Simulation summary

1. MgVCo2 in P4/mmm: r2SCAN D(E) averaged from about 0.4 eV below to about 0.4 eV above E_F 0.529 states/eV per atom, spin polarization near E_F 30.23 %, max. atomic spin moment m_s 1.082 μ_B